First-principles data

the ruthenium (0001) surface with adsorbed O from an O$_2$ exposure of 2 × 10⁻⁶ Torr·s at 200 K was studied in BEEF-vdW (VASP), where its adsorption energy of the last O atoms equals -2.12 eV and its mean O adsorption energy equals -2.35 eV. oxygen on a monolayer of Rh on Pt(111), after 3 L of O2 at 600 K was studied in the mean of r²SCAN and BEEF-vdW, where its adsorption energy of the last O atoms equals -2.51 eV and its mean O adsorption energy equals -2.49 eV.